Calculated properties

Task: estimate the DFT-r2SCAN result for palladium substituting for gallium in zinc blende gallium monoarsenide (remark: this charge state isn't settled).
Answer: d_NN(Pd–As) at q = -1 2.40 Å and Δr(Pd) from the lattice site, q = -1 0.01 Å